Calculated properties

Crystal  Space group  System  Functional  DOS spin polarization near EF [%]  Highest spin moment of any atom [Bohr magnetons]
Mn₃Ta₂Hf  No. 123  (110) surface plane, 8.6 Å film  PBEsol  -33.78  1.690